DFT results

Calculations on a nitrogen–hydrogen defect pair (N_{O}–H_{i}) in HfSiO4 in I4_1/amd (charge +2, C1 symmetry, atom: the defect's H, with 1 N as neighbours) with r²SCAN yield an on-site IFC along the stiffest principal axis (rest of the lattice fixed) of 37.5 eV/Å², an intermediate principal value of the onsite force-constant tensor Φ_ii (all other atoms clamped) of 7.09 eV/Å², an on-site IFC (softest axis, other atoms fixed) of 2.98 eV/Å² and an E_ZP(H) − E_ZP(D) in the harmonic approximation of 96 meV.
Calculations on a vacancy–hydrogen defect pair (Va_{O}–H_{i}) in wurtzite ZnO in P6_3mc (charge +1, C3v symmetry, atom: the defect's H, with 3 Zn as neighbours) with r²SCAN (remark: the H fills the vacancy) yield an on-site IFC along the stiffest principal axis (rest of the lattice fixed) of 2.89 eV/Å², an intermediate principal value of the onsite force-constant tensor Φ_ii (all other atoms clamped) of 2.80 eV/Å², an on-site IFC (softest axis, other atoms fixed) of 1.75 eV/Å² and an E_ZP(H) − E_ZP(D) in the harmonic approximation of 44 meV.
Calculations on N on O's site next to interstitial H in Si2N2O in Cmc21 (charge 0, Cs symmetry, atom: the defect's H, with 1 N as neighbours) with r²SCAN yield an on-site IFC along the stiffest principal axis (rest of the lattice fixed) of 42.8 eV/Å², an intermediate principal value of the onsite force-constant tensor Φ_ii (all other atoms clamped) of 5.02 eV/Å², an on-site IFC (softest axis, other atoms fixed) of 0.48 eV/Å² and an E_ZP(H) − E_ZP(D) in the harmonic approximation of 87 meV.
Calculations on a vacancy–hydrogen defect pair (Va_{C}–H_{i}) in 4H-SiC (4H polytype, charge -1, C1 symmetry, atom: the defect's H, with 2 Si as neighbours) with r²SCAN yield an on-site IFC along the stiffest principal axis (rest of the lattice fixed) of 10.1 eV/Å², an intermediate principal value of the onsite force-constant tensor Φ_ii (all other atoms clamped) of 3.81 eV/Å², an on-site IFC (softest axis, other atoms fixed) of 2.60 eV/Å² and an E_ZP(H) − E_ZP(D) in the harmonic approximation of 63 meV.
With r²SCAN, we obtain for a fluorine–hydrogen defect pair (F_{O}–H_{i}) in θ-Al2O3 (charge 0, at a 3-fold site of O, C1 symmetry, atom: the defect's F, with 3 Al and 1 H as neighbours) an on-site IFC along the stiffest principal axis (rest of the lattice fixed) of 16.8 eV/Å², an intermediate principal value of the onsite force-constant tensor Φ_ii (all other atoms clamped) of 7.15 eV/Å² and an on-site IFC (softest axis, other atoms fixed) of 4.60 eV/Å².
With r²SCAN, we obtain for Al on Zr's site next to C on O's site in monoclinic ZrO2 in P21/c (charge +3, at a 3-fold site of O, C1 symmetry, atom: the defect's Al, with 4 O and 1 C as neighbours) an on-site IFC along the stiffest principal axis (rest of the lattice fixed) of 32.2 eV/Å², an intermediate principal value of the onsite force-constant tensor Φ_ii (all other atoms clamped) of 20.1 eV/Å² and an on-site IFC (softest axis, other atoms fixed) of 15.7 eV/Å².
With r²SCAN, we obtain for a hydrogen–nitrogen defect pair (H_{i}–N_{i}) in wurtzite GaN in P6_3mc (charge 0, C1 symmetry, atom: the defect's H, with 1 N as neighbours) an on-site IFC along the stiffest principal axis (rest of the lattice fixed) of 37.1 eV/Å², an intermediate principal value of the onsite force-constant tensor Φ_ii (all other atoms clamped) of 7.32 eV/Å², an on-site IFC (softest axis, other atoms fixed) of 4.48 eV/Å² and an E_ZP(H) − E_ZP(D) in the harmonic approximation of 100 meV.
Calculations on a gold–fluorine defect pair (Au_{Si}–F_{i}) in diamond cubic Si (charge +1, Cs but nearly C3v symmetry, atom: the defect's F, with 1 Si as neighbours) with r²SCAN (remark: further local modes may be missing) yield an on-site IFC along the stiffest principal axis (rest of the lattice fixed) of 30.6 eV/Å², an intermediate principal value of the onsite force-constant tensor Φ_ii (all other atoms clamped) of 0.81 eV/Å² and an on-site IFC (softest axis, other atoms fixed) of 0.69 eV/Å².
With r²SCAN, we obtain for B on Hf's site in monoclinic HfO2 in P21/c (charge -1, C1 symmetry, atom: the defect's B, with 3 O and 1 Hf as neighbours) an on-site IFC along the stiffest principal axis (rest of the lattice fixed) of 52.4 eV/Å², an intermediate principal value of the onsite force-constant tensor Φ_ii (all other atoms clamped) of 38.3 eV/Å² and an on-site IFC (softest axis, other atoms fixed) of 16.4 eV/Å².
With r²SCAN, we obtain for a magnesium–nitrogen defect pair (MgSi–NO) in α-quartz SiO2 (charge -1, C1 symmetry, atom: the defect's N, with 1 Si and 1 Mg as neighbours) an on-site IFC along the stiffest principal axis (rest of the lattice fixed) of 27.7 eV/Å², an intermediate principal value of the onsite force-constant tensor Φ_ii (all other atoms clamped) of 4.18 eV/Å² and an on-site IFC (softest axis, other atoms fixed) of 3.23 eV/Å².
With r²SCAN, we obtain for a carbon–carbon defect pair (CO–CO) in β-Ga2O3 in C2/m (charge -1, at a 3-fold site of O, Ci but nearly C2h symmetry, atom: the other of the defect's two C, with 1 C and 3 Ga as neighbours) an on-site IFC along the stiffest principal axis (rest of the lattice fixed) of 32.5 eV/Å², an intermediate principal value of the onsite force-constant tensor Φ_ii (all other atoms clamped) of 23.5 eV/Å² and an on-site IFC (softest axis, other atoms fixed) of 17.0 eV/Å².
Calculations on a carbon–vacancy defect pair (CS–VS) in 2H-MoS2 (2H polytype, at the measured lattice, charge -2, C3v symmetry, atom: the defect's C, with 3 Mo as neighbours) with r²SCAN yield an on-site IFC along the stiffest principal axis (rest of the lattice fixed) of 20.8 eV/Å², an intermediate principal value of the onsite force-constant tensor Φ_ii (all other atoms clamped) of 20.4 eV/Å² and an on-site IFC (softest axis, other atoms fixed) of 9.22 eV/Å².